Simulation summary

1. monoclinic HfO2 of space group P21/c doped with La (12.5% of cation sites) and Si (6.25% of cation sites), compensated by vacancies on 3.12% of O sites, zero stress, one Hf26La4Si2O62 special quasirandom structure (SQS): LDA (remark: a more distorted form of the stress-free monoclinic phase is lower) mean static k value at fixed strain 17.7, ε_min^S (static, smallest principal value) 15.7, intermediate principal value of the clamped static dielectric tensor 17.4, maximum principal value of the clamped static dielectric tensor (constant strain) 19.9
2. polar orthorhombic HfO2 in Pca2_1, #29, V_O-C_O pair, charge +1, spin 1/2, on the O site with 4 Hf at a mean 2.18 Å and the O site with 4 Hf at a mean 2.18 Å, about C1 symmetry, nucleus: Hf with 6 O at 2.06 to 2.25 Å and 1 C at 2.32 Å, 2.32 Å from the atom with the most spin: HSE (remark: this charge is never the stable one; the electron may be partly the host's own) spin density integrated over the atom's Voronoi cell 0.043 electrons, s-projected spin magnetization within the atom's PAW sphere 0.002 electrons, PAW-sphere p spin population of the atom 0.003 electrons, integrated d spin density inside the atomic PAW sphere 0.032 electrons